Within r2SCAN+rVV10, the reaction InMe3 → InMe2* + Me* (dissociative adsorption) on clean monoclinic HfO2(-111) (cell area 1.31 nm²) (remark: the saddle may be that of another motion) is found to have a TS bond length of the new In-O bond of 2.07 Å, a TS bond length of the new C-Hf bond of 2.28 Å and a TS bond length of the scissile In-C bond of 3.08 Å.

An ordered monolayer of the thiol C18H38S (R-SH → RS* + ½ H2, R = octadecyl) on bare tetragonal W2N(001), of the β-Mo2N type was studied in optB88-vdW on rev-vdW-DF2 geometries (remark: not checked against measurements; the uncoated surface has a lower, rebuilt form; a small difference, which magnifies errors), where its reaction energy per additional molecule as coverage goes from 3.64 to 5.46 nm⁻² (negative if favourable) equals -4.1 eV.

an intermediate of the gas-phase reaction RuCp2 + Si(OH)(OSiH3)3 → RuCp(OH) + Si(OSiH3)3(cyclo[CHCHCHCHCH]) (singlet, with both the old and the new bonds; second reactant: a molecular model of a lone silanol; surface modeled: silica) was studied in PBE0-D3(BJ)//ωB97X-D3(BJ) (remark: not checked against measurements), where its H_rel (298 K, separated reactants as zero) equals 190.1 kJ mol⁻¹.

An interstitial H atom in cubic GaP (charge +1, C3v symmetry, local vibrational mode: the 2nd highest of 4, 2-fold degenerate) was studied in r²SCAN, where its fraction of the mode's kinetic energy on a nearby Ga atom equals 0.02.

Within LAK on r2SCAN geometries, an O atom (of a hydroxyl; neighbours Zn at 2.23 Å (which has 5 O), Ga at 2.32 Å (5 O), In at 2.39 Å (6 O), In at 2.45 Å (6 O); H at 0.971 Å; 0.97 Å from the defect) at an O vacancy holding two H (charge +2; as one H on metal and a hydroxyl; the missing O was bonded to 1 In and 2 Ga; nearest metals Ga at 1.9 Å, In at 2.1 Å, Ga at 2.5 Å, In at 3.1 Å and Ga at 3.5 Å) in amorphous InGaZnO_x (In/Ga/Zn molar ratio 2/3/1) (remark: such values missed their lab check; a learned potential made the glass) is found to have a C_Q (e²qQ/h) of ¹⁷O of -6.82 MHz and an EFG tensor asymmetry of 0.27.

one H atom captured in an O vacancy in a-InAlZnO_x (In:Al:Zn = 3:1:2) (mean of the values at the individual sites) was studied in HSE06 (remark: a learned potential made the glass; not checked against measurements), where its ΔE_fill per H from H2 gas, empty vacancy q = 0, filled vacancy q = +1, EF at CBM (negative = energetically favourable) equals -0.54 eV and its ΔE_fill per H from H2 gas, empty vacancy q = +2, filled vacancy q = +1, EF at CBM (negative = energetically favourable) equals -0.16 eV.

Au at the In position in bixbyite In2O3 in No. 206 (In(S6) site, charge q = 0, n_def = 1e20 cm⁻³) was studied in PBEsol (partly with r2SCAN force constants) + T-matrix and Boltzmann transport (remark: the same calculation in r2SCAN missed its lab check), where its lattice contribution to thermal conductivity at 300 K including boundary scattering with Lb = 20 nm equals 3.33 W/(m·K), its lattice contribution to thermal conductivity at 300 K including boundary scattering with Lb = 100 nm equals 5.40 W/(m·K) and its lattice contribution to thermal conductivity at 300 K including boundary scattering with Lb = 1000 nm equals 8.94 W/(m·K).

thermal atomic layer deposition of ScSi on ScSi(010) (Sc/Si-terminated, axes c < a < b), first dose ScI3, second dose SiH3N(CH3)2 (doses: 10 Pa for 2 s then 100 Pa for 10 s, with 5 s purges) was studied in a mean-field microkinetic model on RPBE//rev-vdW-DF2 (worse than guessing on published processes) (remark: this model missed its lab check; the model has no silicide that is richer in Si; no growth of ScSi; that may be false, as this functional puts deposition too far uphill), where its net Sc atom uptake per ALD cycle at 100 °C equals 0.00 atoms/nm², its net Sc atom uptake per ALD cycle at 200 °C equals 0.00 atoms/nm², its net Sc atom uptake per ALD cycle at 300 °C equals 0.00 atoms/nm² and its net Sc atom uptake per ALD cycle at 400 °C equals 0.011 atoms/nm².

Ni at the Cd position in zincblende CdTe (total magnetization (μB): 2 for q = 0, 1 for q = -1) was studied in DD-r2SCAN + one-dimensional multiphonon theory with HSE06 coupling (remark: other routes probably dominate; depends on where the coupling is taken; such values missed their lab check badly, and real capture can be far faster), where its direct non-radiative multiphonon capture cross-section for electrons at 300 K, defect initially in charge state 0 equals 7e-23 cm².

Within LAK on r2SCAN geometries, an In atom (bonded to 5 O; 2.64 Å from the defect) at interstitial H (charge -1; as a hydroxyl; nearest metals In at 2.6 Å, Ga at 2.6 Å, In at 2.6 Å, In at 2.6 Å and Ga at 2.9 Å) in amorphous InGaZnO_x (In/Ga/Zn molar ratio 3/2/1) (remark: such values missed their lab check, which had only other elements; a learned potential made the glass; it may ionize in a larger cell; metals trap two of the electrons, and in HSE06 such forms are almost never as stable as charge +1) is found to have a nuclear quadrupole interaction constant C_Q(¹¹⁵In) of 171 MHz.

Ni2 adsorbed on clean wurtzite ZnO(10-10) (best structure from the search, no reaction with the substrate) was studied in r2SCAN+rVV10 (remark: this method missed its lab check; the intact adatom is only metastable), where its binding energy per atom relative to isolated adatoms (positive = bound) equals 0.52 eV and its adatom detachment energy (one atom, final state an isolated adatom) equals 1.05 eV.

The etch step (*Ge)3Ge(OH) + H2O(g) + H2O(g) → (*Ge)2Ge(OH)2 + *GeH + H2O(g) (H2O breaking the Ge-Ge back bond, with a second H2O as the proton's relay) on Ge(111), with one H on each top Ge atom (1.25 nm² cell) was studied in r2SCAN+rVV10, where its difference in outward supercell dipole between the transition state and the starting surface (TS minus surface) equals 0.18 e Å and its change in supercell dipole along the outward surface normal, from the pre-reaction surface to the post-reaction surface free of gaseous products equals -0.05 e Å.

W at the coincidence interface of Cu(111) with Ta-terminated trigonal Ta2N(0001) (one solute atom per 0.72 nm², matched at 13:9 surface cells, rotated by 13.9°, Ta2N strained by -1.2% and -1.2%) was studied in r²SCAN (remark: this method missed its lab check; an idealized interface, with no sites tried inside the Ta2N; the conductor would break within itself first), where its free-surface minus interface segregation energy per solute atom (Rice-Wang, negative = embrittling), with the solute on the Cu fracture surface equals 0.95 eV and its W_sep(segregated) − W_sep(clean), solute on the Cu free surface equals 0.21 J/m2.

Within r²SCAN, VN in No. 225 ([110] tensile deformation with full transverse and shear relaxation) (remark: in r2SCAN the structure is unstable, or nearly so, even before it's strained) is found to have a strain energy at 30% tensile strain of 464.1 meV/atom, a strain energy at 32.5% tensile strain of 528.9 meV/atom, a strain energy at 35% tensile strain of 594.9 meV/atom, a strain energy at 37.5% tensile strain of 661.3 meV/atom, a strain energy at 40% tensile strain of 728.0 meV/atom and a strain energy at 42.5% tensile strain of 794.6 meV/atom.

Within optB86b-vdW on r2SCAN geometries, Fe diffusing by the vacancy mechanism in IrO2 in No. 136 (occupying the Ir lattice site, associated with a missing Ir atom) (remark: not checked against measurements; a saddle isn't fully relaxed; a lower path may be missing; activation energies built on it missed their lab check) is found to have a 3D migration barrier of 3.86 eV and a highest saddle-point energy for solute jumps, relative to the most stable solute–vacancy pair of 2.15 eV.

Within LC-ωPBE-D3(BJ)/SMD//B3LYP-D4, the aqueous cleavage of the Zr-O bond of Zr(OSiH3)2(OH)-OSiH3 (a cluster model of a silicate of Zr) by OH⁻ (3 further explicit waters, etchant at 1 mol/L, hydrolysis) (remark: this method missed its lab check; includes the metal's uptake of water; the metal may hold too few waters; forms with a further bridge, which can be much lower, were left out) is found to have a G(reactant complex) − G(separated reactants) at 25 °C of -60.9 kJ mol⁻¹ and a relative Gibbs energy of the post-reaction complex (25 °C, separated reactants as zero) of -33.7 kJ mol⁻¹.